Computed values

Compound	Case	Theory	Remark	Stable charge state q at EF = EV (4H-SiC) [e]	Stable charge q for a Fermi energy at the 4H-SiC conduction-band edge [e]
near-interface Sn_Si in SiO2/4H-SiC (polar faces)	1.2 Å into the amorphous SiO2 from interface 2, the C face, (000-1), of 4H-SiC against SiO2, at a site bonded to 1 C + 3 O	HISS	one site in one model; shallow levels aren't counted; includes a wider rearrangement of the stack; its depth differs with its charge	0.00	-2